Computed values

PET-OMat-S (machine-learned potential) run on YRe2SiC (Cmcm, no. 63) finished: mean atomic volume = 15.7 Å^3/atom
DFT (PBE) run on FeCo2Pt3 (C2/m, no. 12) finished: mean atomic volume = 13.7 Å^3/atom
DFT (PBEsol) run on CuAgTi3TeP6O24 (R3, no. 146) finished: mean atomic volume = 13.0 Å^3/atom
rigid-ion Morse (force field) run on SnTiSiO6 (P1, no. 1) (remark: doubtful: it relaxed to a cell whose proportions differ from the given one's by over 8%) finished: mean atomic volume = 17.1 Å^3/atom
DFT (r2SCAN) run on ZrV2W3Si3 (Amm2, no. 38) finished: mean atomic volume = 15.0 Å^3/atom
DFT-LDA run on HfZr2TiO8 (I-4, no. 82) finished: mean atomic volume = 10.6 Å^3/atom
DFT-LDA run on GeSiO4 (C222_1, no. 20) finished: mean atomic volume = 13.2 Å^3/atom
PET-OMat-S (machine-learned potential) run on CoPd (R-3m) finished: mean atomic volume = 13.4 Å^3/atom